DFT results

Within HSE06 on r²SCAN geometries, an In atom (bonded to 5 O; to 6 O without the defect; 2.23 Å from the defect) at an O vacancy (charge +2; the missing O was bonded to 3 In; nearest metals In at 2.2 Å, In at 2.3 Å, In at 2.6 Å, Ga at 3.3 Å and Zn at 3.7 Å) in amorphous InGaZnO4 of low density (4.75 g/cm³) (remark: such values missed their lab check, which had only other elements; a learned potential made the glass; includes a lasting rearrangement of the glass) is found to have a ¹¹⁵In quadrupolar coupling constant C_Q of 312 MHz.